Ru5Ta (Cmmm) by DFT-HSE06 -> θ_D from the mean sound velocity 464.4 K